compound & symmetry & theory & ratio of the density of states at the Fermi level to its mean on the fuller side & mean density of states on the fuller side [per eV per atom] \\
\hline
Zr5GeSb3 & P63/mcm & r²SCAN & 0.68 & 0.72 \\
Ag1 Sb3 Zr5 & P6$_3$/mcm, hexagonal & r²SCAN & 0.69 & 0.71 \\
ScZnAl & Cmcm & r²SCAN & 1.20 & 0.54 \\
Re1 Si3 W4 & I4/mcm, tetragonal & r²SCAN & 0.98 & 0.65 \\
Al1 La1 Mg1 & Imma, orthorhombic & r²SCAN & 0.61 & 0.78 \\